Computed values

According to r²SCAN+rVV10, rhombohedral CuSnAsTe (R3m) has a density ρ of 5.97 g/cm³, a formation energy ΔEcp relative to the most competing phases of 20 meV per atom, an atomisation energy per atom of 3.41 eV per atom and an electronic density of states at the Fermi level N(EF) of 0.17 per eV per atom.

At the r²SCAN+rVV10 level, monoclinic CoGa3(NO2)4(NO3)16 (C2) shows a density ρ of 2.48 g/cm³, a formation energy ΔEcp relative to the most competing phases of -4 meV per atom and an atomisation energy per atom of 3.81 eV per atom.

At the r2SCAN level, ZrVC2 (R-3m) shows a density ρ of 6.34 g/cm³, a formation energy ΔEcp relative to the most competing phases of 147 meV per atom, an atomisation energy per atom of 7.05 eV per atom and an electronic density of states at the Fermi level N(EF) of 0.43 per eV per atom.

According to r2SCAN, hexagonal GdMgGa (P-62m) has a density ρ of 6.06 g/cm³, a formation energy ΔEcp relative to the most competing phases of -55 meV per atom, an atomisation energy per atom of 3.39 eV per atom and an electronic density of states at the Fermi level N(EF) of 0.12 per eV per atom.

According to r2SCAN, Ta5Mo2 (C2/m) has a density ρ of 15.07 g/cm³, a formation energy ΔEcp relative to the most competing phases of -3 meV per atom, an atomisation energy per atom of 7.43 eV per atom and an electronic density of states at the Fermi level N(EF) of 0.80 per eV per atom.

At the r²SCAN+rVV10 level, orthorhombic ZnHfN2 (Pna21) shows a density ρ of 8.50 g/cm³, a formation energy ΔEcp relative to the most competing phases of 83 meV per atom and an atomisation energy per atom of 5.65 eV per atom.

Measurements on HgGa2Se4 (I-4) find a density of 6.18 g/cm³ (defect chalcopyrite). At the r2SCAN level, defect chalcopyrite HgGa2Se4 (I-4) shows a density ρ of 5.95 g/cm³, a formation energy ΔEcp relative to the most competing phases of -31 meV per atom and an atomisation energy per atom of 2.93 eV per atom.

According to r2SCAN, hexagonal LaGa2 (P6/mmm) has a density ρ of 6.44 g/cm³, a formation energy ΔEcp relative to the most competing phases of -73 meV per atom, an atomisation energy per atom of 4.02 eV per atom and an electronic density of states at the Fermi level N(EF) of 0.45 per eV per atom.

According to r2SCAN, rhombohedral Fe3Ga2 (R-3m) has a density ρ of 7.45 g/cm³, a formation energy ΔEcp relative to the most competing phases of 63 meV per atom, an atomisation energy per atom of 3.99 eV per atom and an electronic density of states at the Fermi level N(EF) of 0.47 per eV per atom.

According to r2SCAN, rhombohedral ZrTi4N2 (R-3m) has a density ρ of 5.29 g/cm³, a formation energy ΔEcp relative to the most competing phases of 102 meV per atom, an atomisation energy per atom of 6.01 eV per atom and an electronic density of states at the Fermi level N(EF) of 0.93 per eV per atom.

According to r²SCAN+rVV10, Zn3In2Te6 (C2) has a density ρ of 5.70 g/cm³, a formation energy ΔEcp relative to the most competing phases of 10 meV per atom and an atomisation energy per atom of 2.79 eV per atom.

According to r2SCAN, orthorhombic LiBaN (Pnma) has a density ρ of 4.72 g/cm³, a formation energy ΔEcp relative to the most competing phases of 34 meV per atom and an atomisation energy per atom of 3.32 eV per atom.

At the r2SCAN level, cubic Mn2Al3 (P4132) shows a density ρ of 4.54 g/cm³, a formation energy ΔEcp relative to the most competing phases of 92 meV per atom, an atomisation energy per atom of 3.65 eV per atom and an electronic density of states at the Fermi level N(EF) of 0.42 per eV per atom.

In experiments on FeO(OH) (Cmc21), the density is 3.96 g/cm³ (lepidocrocite, γ, calculated from X-ray cell). According to r²SCAN+U+rVV10, lepidocrocite (ferric oxyhydroxide) (Cmc21) has a density ρ of 4.01 g/cm³ and a formation energy ΔEcp relative to the most competing phases of 31 meV per atom.

At the r²SCAN+U level, tetragonal NiAs2O4 (P42/mbc) shows a density ρ of 4.70 g/cm³ and a formation energy ΔEcp relative to the most competing phases of -39 meV per atom.

According to r²SCAN+U, triclinic Ni16HfSi15O48 (P1) has a density ρ of 4.57 g/cm³ and a formation energy ΔEcp relative to the most competing phases of 40 meV per atom.

According to r2SCAN, rhombohedral Li5ICl4 (R-3m) has a density ρ of 2.67 g/cm³, a formation energy ΔEcp relative to the most competing phases of 47 meV per atom and an atomisation energy per atom of 3.32 eV per atom.

According to r²SCAN+rVV10, tetragonal Ta4Nb4Ru (I4/mmm) has a density ρ of 12.81 g/cm³, a formation energy ΔEcp relative to the most competing phases of -5 meV per atom, an atomisation energy per atom of 7.63 eV per atom and an electronic density of states at the Fermi level N(EF) of 0.99 per eV per atom.

At the r2SCAN level, tetragonal SmFe4Al8 (I4/mmm) shows a density ρ of 5.10 g/cm³, a formation energy ΔEcp relative to the most competing phases of -26 meV per atom and an electronic density of states at the Fermi level N(EF) of 0.51 per eV per atom.

At the r2SCAN level, trigonal BiPt2Te3 (P-3m1) shows a density ρ of 10.44 g/cm³, a formation energy ΔEcp relative to the most competing phases of 1 meV per atom, an atomisation energy per atom of 3.81 eV per atom and an electronic density of states at the Fermi level N(EF) of 0.43 per eV per atom.

At the r2SCAN level, rhombohedral GdBiS3 (R3c) shows a density ρ of 5.70 g/cm³, a formation energy ΔEcp relative to the most competing phases of 37 meV per atom and an atomisation energy per atom of 4.38 eV per atom.

As measured, Ta2N (P63/mmc) has a density of 15.6 g/cm³ (300 K, bulk material) and a cohesive energy of 7.98 eV per atom (atomization enthalpy at 298 K, thermochemical cycle). At the r2SCAN level, β-ditantalum nitride shows a density ρ of 15.67 g/cm³, an atomisation energy per atom of 7.94 eV per atom and an electronic density of states at the Fermi level N(EF) of 0.293 per eV per atom.

According to r2SCAN, BaAu3Bi3 (P63/m) has a density ρ of 11.23 g/cm³, a formation energy ΔEcp relative to the most competing phases of 22 meV per atom, an atomisation energy per atom of 3.13 eV per atom and an electronic density of states at the Fermi level N(EF) of 0.26 per eV per atom.

At the r2SCAN level, rhombohedral Mg15ZnB144N16 (R3m) shows a density ρ of 2.65 g/cm³, a formation energy ΔEcp relative to the most competing phases of 0 meV per atom and an atomisation energy per atom of 6.08 eV per atom.

According to r²SCAN+U, orthorhombic LiMn4O8 (P212121) has a density ρ of 4.31 g/cm³ and a formation energy ΔEcp relative to the most competing phases of 33 meV per atom.

According to r2SCAN, monoclinic Hf3SnO8 (P2) has a density ρ of 8.90 g/cm³, a formation energy ΔEcp relative to the most competing phases of 34 meV per atom and an atomisation energy per atom of 7.04 eV per atom.

Measurements on Pd2Si (P-62m) find a density of 9.6 g/cm³. According to PBEsol, hexagonal palladium silicide (Pd2Si) (P-62m) has a density ρ of 9.61 g/cm³ and an electronic density of states at the Fermi level N(EF) of 0.20 per eV per atom.

Experimentally, Ca3GaAs3 (Pnma) has a density of 4.02 g/cm³ (orthorhombic, calculated from X-ray cell). According to r²SCAN+rVV10, orthorhombic Ca3GaAs3 (Pnma) has a density ρ of 4.06 g/cm³, a formation energy ΔEcp relative to the most competing phases of -21 meV per atom and an atomisation energy per atom of 3.90 eV per atom.

According to r2SCAN, monoclinic Ag2HgSnTe2S2 (C2) has a density ρ of 6.15 g/cm³, a formation energy ΔEcp relative to the most competing phases of 42 meV per atom and an atomisation energy per atom of 2.72 eV per atom.

According to r2SCAN, orthorhombic Y2Cu2Zn (Immm) has a density ρ of 6.29 g/cm³, a formation energy ΔEcp relative to the most competing phases of 23 meV per atom, an atomisation energy per atom of 3.78 eV per atom and an electronic density of states at the Fermi level N(EF) of 0.65 per eV per atom.

At the r2SCAN level, triclinic Y7Zr8TaN16 (P-1) shows a density ρ of 7.07 g/cm³, a formation energy ΔEcp relative to the most competing phases of 36 meV per atom, an atomisation energy per atom of 6.87 eV per atom and an electronic density of states at the Fermi level N(EF) of 0.25 per eV per atom.

At the r2SCAN level, tetragonal Li2CaSnO4 (I-42m) shows a density ρ of 4.16 g/cm³, a formation energy ΔEcp relative to the most competing phases of 74 meV per atom and an atomisation energy per atom of 4.76 eV per atom.